DFT results

HSE06 on r²SCAN geometries gives an O atom (bonded to 1 In and 2 Ga; 2.78 Å from the defect) at an O vacancy holding two H (charge +2; as one H on metal and a hydroxyl; the missing O was bonded to 2 In and 1 Ga; nearest metals Ga at 1.7 Å, In at 2.3 Å, In at 2.9 Å, In at 3.3 Å and Zn at 3.4 Å) in amorphous In-Ga-Zn-O (In:Ga:Zn = 3:1:1) (remark: such values missed their lab check; a learned potential made the glass; includes a lasting rearrangement of the glass) a quadrupole coupling C_Q of ¹⁷O of 3.19 MHz.

r2SCAN gives an O atom (bonded to 1 Ga and 2 Zn; 3.94 Å from the defect) at an O vacancy holding one H (charge +1; as H on metal; the missing O was bonded to 2 Ga and 1 Zn; nearest metals Ga at 1.9 Å, Ga at 1.9 Å, Zn at 2.3 Å, Zn at 3.6 Å and Zn at 3.7 Å) in amorphous In-Ga-Zn-O (In:Ga:Zn = 1:4:1) (remark: such values missed their lab check; a learned potential made the glass) a quadrupole coupling C_Q of ¹⁷O of 3.06 MHz and a field-gradient asymmetry η of 0.78.

HSE06 on r²SCAN geometries gives an O atom (bonded to 1 In and 2 Ga; 3.64 Å from the defect) at an O vacancy holding one H (charge +1; as H on metal; the missing O was bonded to 1 In and 2 Ga; nearest metals Ga at 1.6 Å, In at 2.2 Å, Ga at 2.8 Å, In at 3.4 Å and Ga at 3.6 Å) in a-InGaO (In:Ga = 1:1) (remark: such values missed their lab check; a learned potential made the glass; includes a lasting rearrangement of the glass) a quadrupole coupling C_Q of ¹⁷O of -5.45 MHz.

LAK on r²SCAN geometries predicts that an O atom (bonded to 1 In, 1 Ga and 2 Zn; 3.79 Å from the defect) at an O vacancy holding two H (charge +2; as one H on metal and a hydroxyl; the missing O was bonded to 2 In and 2 Zn; nearest metals In at 1.9 Å, Zn at 2.1 Å, Zn at 2.2 Å, Ga at 3.1 Å and In at 3.2 Å) in amorphous In-Ga-Zn-O (In:Ga:Zn = 1:1:4) (remark: such values missed their lab check; a learned potential made the glass) has a quadrupole coupling C_Q of ¹⁷O of 2.98 MHz.

LAK on r²SCAN geometries gives an O atom (bonded to 3 In and 1 Zn; 3.84 Å from the defect) at an O vacancy (charge +2; the missing O was bonded to 2 In and 2 Zn; nearest metals In at 2.1 Å, Zn at 2.2 Å, In at 2.6 Å, Zn at 2.8 Å and In at 3.4 Å) in amorphous In-Ga-Zn-O (In:Ga:Zn = 5:1:3) (remark: such values missed their lab check; a learned potential made the glass) a quadrupole coupling C_Q of ¹⁷O of -2.11 MHz.

HSE06 on r²SCAN geometries gives an O atom (bonded to 4 In and 1 Zn; to 4 In without the defect; 3.98 Å from the defect) at interstitial H (charge -1; as a hydroxyl; nearest metals Zn at 2.5 Å, Zn at 2.7 Å, In at 2.7 Å, In at 3.0 Å and In at 3.0 Å) in amorphous In-Zn oxide (In:Zn = 2:1) (remark: such values missed their lab check; a learned potential made the glass; the structure isn't a minimum in HSE06; it may ionize in a larger cell; metals trap two of the electrons, and in HSE06 such forms are almost never as stable as charge +1; includes a lasting rearrangement of the glass) a quadrupole coupling C_Q of ¹⁷O of 1.70 MHz.

r2SCAN predicts that an O atom (bonded to 4 In; 3.04 Å from the defect) at an O vacancy (charge 0; the missing O was bonded to 2 In and 1 Ga; nearest metals In at 1.5 Å, In at 1.8 Å, Ga at 2.2 Å, In at 3.6 Å and Ga at 3.7 Å) in amorphous In-Ga-Zn oxide (In:Ga:Zn = 3:2:1) (remark: such values missed their lab check; a learned potential made the glass; the structure isn't a minimum in HSE06; the sign means little, as η is near 1) has a quadrupole coupling C_Q of ¹⁷O of -2.07 MHz and a field-gradient asymmetry η of 0.91.

r2SCAN gives an O atom (bonded to 2 Ga and 1 Zn at 1.84 to 2.02 Å) in amorphous In-Ga-Zn-O (In:Ga:Zn = 1:2:1) (defect-free, melt-quenched sample 6) (remark: such values missed their lab check; a learned potential made the glass) a quadrupole coupling C_Q of ¹⁷O of 4.16 MHz and a field-gradient asymmetry η of 0.10.

LAK on r²SCAN geometries predicts that an O atom (bonded to 3 Ga; 2.73 Å from the defect) at an O vacancy holding one H (charge -1; as H on metal; the missing O was bonded to 2 Ga and 1 Zn; nearest metals Ga at 1.6 Å, Ga at 1.6 Å, Zn at 2.3 Å, Ga at 2.9 Å and Ga at 3.1 Å) in a-GaZnO (Ga:Zn = 5:1) (remark: such values missed their lab check; a learned potential made the glass; metals trap two of the electrons) has a quadrupole coupling C_Q of ¹⁷O of 5.39 MHz.

HSE06 on r²SCAN geometries gives an O atom (bonded to 3 In and 1 Zn at 2.06 to 2.35 Å) in amorphous In-Ga-Zn oxide (In:Ga:Zn = 5:1:6) (defect-free, quenched sample 5) (remark: such values missed their lab check; a learned potential made the glass) a quadrupole coupling C_Q of ¹⁷O of 3.33 MHz.

HSE06 on r²SCAN geometries gives an O atom (bonded to 2 Ga and 1 Zn at 1.82 to 2.04 Å) in a-GaZnO (Ga:Zn = 1:1) (defect-free, melt-quenched sample 7) (remark: such values missed their lab check; a learned potential made the glass; the sign means little, as η is near 1) a quadrupole coupling C_Q of ¹⁷O of 5.84 MHz.

r2SCAN predicts that an O atom (neighbours Ga at 1.96 Å (which has 4 O), In at 2.09 Å (5 O), In at 2.17 Å (5 O), Zn at 2.25 Å (5 O); 1.8 Å from the defect) at an O vacancy (charge +2; the missing O was bonded to 2 In and 1 Ga; nearest metals In at 2.0 Å, Ga at 2.1 Å, Ga at 2.5 Å, In at 2.7 Å and Ga at 3.3 Å) in a-InGaZnO$_{4}$ (cooling rate 3 K/ps) (remark: such values missed their lab check; a learned potential made the glass) has a quadrupole coupling C_Q of ¹⁷O of -2.91 MHz and a field-gradient asymmetry η of 0.36.

r2SCAN predicts that an O atom (bonded to 2 In, 1 Ga and 1 Zn at 1.92 to 2.19 Å) in amorphous In-Ga-Zn-O (In:Ga:Zn = 2:1:3) (defect-free, melt-quenched sample 3) (remark: such values missed their lab check; a learned potential made the glass) has a quadrupole coupling C_Q of ¹⁷O of 1.09 MHz and a field-gradient asymmetry η of 0.83.

HSE06 on r²SCAN geometries gives an O atom (bonded to 1 In and 2 Ga; 2.96 Å from the defect) at an O vacancy holding one H (charge -1; as H on metal; the missing O was bonded to 2 Ga and 1 Zn; nearest metals Ga at 1.6 Å, Zn at 1.7 Å, Ga at 1.9 Å, Ga at 2.9 Å and Zn at 3.4 Å) in amorphous In-Ga-Zn-O (In:Ga:Zn = 1:3:2) (remark: such values missed their lab check; a learned potential made the glass; it may ionize in a larger cell; metals trap two of the electrons, and in HSE06 such forms are almost never as stable as charge +1) a quadrupole coupling C_Q of ¹⁷O of 4.84 MHz.

r2SCAN gives an O atom (bonded to 3 In and 1 Ga at 1.87 to 2.31 Å) in a-InGaO (In:Ga = 2:1) (defect-free, melt-quenched sample 3) (remark: such values missed their lab check; a learned potential made the glass; the sign means little, as η is near 1) a quadrupole coupling C_Q of ¹⁷O of 2.85 MHz and a field-gradient asymmetry η of 0.95.

LAK on r²SCAN geometries gives an O atom (bonded to 1 In and 3 Zn; 2.60 Å from the defect) at an O vacancy holding two H (charge 0; as two H on metals; the missing O was bonded to 1 In and 3 Zn; nearest metals Zn at 1.8 Å, In at 1.8 Å, Zn at 2.2 Å, Zn at 2.7 Å and In at 3.2 Å) in a-InZnO (In:Zn = 1:2) (remark: such values missed their lab check; a learned potential made the glass) a quadrupole coupling C_Q of ¹⁷O of 3.41 MHz.

HSE06 on r²SCAN geometries gives an O atom (bonded to 4 In; 2.46 Å from the defect) at an O vacancy with one H 3.4 Å away (charge -1; as H on metal; the missing O was bonded to 3 In and 1 Zn; the metals nearest to the vacant site are Zn at 1.6 Å, In at 1.9 Å, In at 1.9 Å, In at 2.8 Å and In at 3.4 Å) in a-InZnO (In:Zn = 1:1) (remark: such values missed their lab check; a learned potential made the glass; it may ionize in a larger cell; metals trap two of the electrons, and in HSE06 such forms are almost never as stable as charge +1) a quadrupole coupling C_Q of ¹⁷O of 2.56 MHz.

HSE06 on r²SCAN geometries predicts that an O atom (bonded to 2 In and 2 Zn; 3.80 Å from the defect) at interstitial H (charge +1; as a hydroxyl; nearest metals In at 2.5 Å, Zn at 2.5 Å, Zn at 2.6 Å, Zn at 2.8 Å and Zn at 2.8 Å) in a-InZnO (In:Zn = 1:5) (remark: such values missed their lab check; a learned potential made the glass; includes a lasting rearrangement of the glass) has a quadrupole coupling C_Q of ¹⁷O of 2.85 MHz.

LAK on r²SCAN geometries gives an O atom (bonded to 3 Ga; 3.19 Å from the defect) at interstitial H (charge -1; as a hydroxyl; nearest metals Ga at 2.4 Å, Ga at 2.4 Å, Ga at 2.9 Å, Ga at 3.3 Å and Ga at 3.4 Å) in amorphous Ga2O3 (remark: such values missed their lab check; a learned potential made the glass; metals trap two of the electrons; includes a lasting rearrangement of the glass) a quadrupole coupling C_Q of ¹⁷O of 4.02 MHz.

LAK on r²SCAN geometries gives an O atom (bonded to 3 In and 1 Zn; 2.87 Å from the defect) at interstitial H (charge -1; as H on metal; nearest metals In at 1.8 Å, Zn at 2.7 Å, In at 2.9 Å, In at 3.3 Å and Ga at 3.3 Å) in amorphous In-Ga-Zn-O (In:Ga:Zn = 10:1:1) (remark: such values missed their lab check; a learned potential made the glass; the structure isn't a minimum in HSE06; usually not the lowest form at this charge) a quadrupole coupling C_Q of ¹⁷O of 1.62 MHz.

HSE06 on r²SCAN geometries gives an O atom (bonded to 3 In and 1 Zn at 1.99 to 2.29 Å) in a-InZnO (In:Zn = 5:1) (defect-free, melt-quenched sample 4) (remark: such values missed their lab check; a learned potential made the glass; the sign means little, as η is near 1) a quadrupole coupling C_Q of ¹⁷O of 2.48 MHz.

r2SCAN gives an O atom (bonded to 1 Ga and 3 Zn; 2.73 Å from the defect) at an O vacancy (charge +2; the missing O was bonded to 1 Ga and 2 Zn; nearest metals Ga at 2.4 Å, Zn at 2.7 Å, Zn at 2.7 Å, Zn at 2.7 Å and Zn at 2.8 Å) in a-GaZnO (Ga:Zn = 1:5) (remark: such values missed their lab check; a learned potential made the glass) a quadrupole coupling C_Q of ¹⁷O of -2.97 MHz and a field-gradient asymmetry η of 0.30.

r2SCAN predicts that an O atom (bonded to 1 In and 2 Ga; 3.85 Å from the defect) at interstitial H (charge -1; as a hydroxyl; nearest metals Ga at 2.3 Å, In at 2.5 Å, In at 2.5 Å, In at 2.8 Å and Ga at 3.1 Å) in amorphous In-Ga oxide (In:Ga = 1:2) (remark: such values missed their lab check; a learned potential made the glass; metals trap two of the electrons, and in HSE06 such forms are almost never as stable as charge +1; includes a lasting rearrangement of the glass) has a quadrupole coupling C_Q of ¹⁷O of -5.39 MHz and a field-gradient asymmetry η of 0.88.

r2SCAN predicts that an O atom (bonded to 1 Ga and 3 Zn at 1.84 to 2.10 Å) in amorphous Ga-Zn oxide (Ga:Zn = 2:1) (defect-free, quenched sample 6) (remark: such values missed their lab check; a learned potential made the glass) has a quadrupole coupling C_Q of ¹⁷O of -2.64 MHz and a field-gradient asymmetry η of 0.16.